Calculated properties

DFT (r2SCAN) predicts that Ba9Y2Si6O24 (No. 148) has a calculated Eg (direct) of 5.46 eV. hybrid DFT (HSE06) gives Cr2SeSCl2 (Pmm2) a calculated Eg (direct) of 1.46 eV. GW (G0W0 from HSE06) gives BeZnGe2As4 (No. 121) a calculated Eg (direct) of 1.00 eV, a quasiparticle weight at the valence band maximum of 0.78 and a quasi-particle pole strength at the conduction band bottom of 0.79. hybrid DFT (HSE06) predicts that C6H2O2Cl4·3H2O (No. 2) has a calculated Eg (direct) of 4.09 eV and a calculated band gap with SOC of 4.09 eV. hybrid DFT (HSE06) predicts that NaCaInBr6 (P-31c) has a calculated Eg (direct) of 3.77 eV and a calculated band gap with SOC of 3.69 eV. hybrid DFT (HSE06) gives C8H12CuN2O8S2 (No. 14) a calculated Eg (direct) of 4.40 eV. r2SCAN+rVV10 gives Cs2BiInBr6 (No. 14) a calculated Eg (direct) of 1.20 eV and a calculated band gap with SOC of 0.26 eV. hybrid DFT (HSE06) gives Tl2CdZnF6 (P4/mmm) a calculated Eg (direct) of 5.17 eV, a calculated band gap with SOC of 4.94 eV and a calculated direct gap Eg,dir with spin-orbit coupling included of 5.02 eV. hybrid DFT (HSE06) predicts that Gd6PoO12 (R-3) has a calculated Eg (direct) of 2.73 eV and a calculated band gap with SOC of 2.59 eV. hybrid DFT (HSE06) predicts that Ba4FeTaO8 (No. 65) has a calculated Eg (direct) of 3.23 eV and a calculated band gap with SOC of 3.18 eV. hybrid DFT (HSE06) predicts that Zn2PCl (No. 122) has a calculated Eg (direct) of 3.08 eV and a calculated band gap with SOC of 2.95 eV. hybrid DFT (HSE06) predicts that C2H3InO5 (No. 122) has a calculated Eg (direct) of 6.36 eV and a calculated band gap with SOC of 6.31 eV. r2SCAN+U predicts that Cu(BF4)F (No. 85) has a calculated Eg (direct) of 3.37 eV. hybrid DFT (HSE06) gives SrEuSi2N4 (No. 82) a calculated Eg (direct) of 3.18 eV. hybrid DFT (HSE06) gives Cs2TiSnO4 (No. 59) a calculated Eg (direct) of 3.87 eV, a calculated band gap with SOC of 3.80 eV and a calculated direct gap Eg,dir with spin-orbit coupling included of 3.86 eV. hybrid DFT (HSE06) gives KBaUO4 (No. 107) a calculated Eg (direct) of 3.70 eV.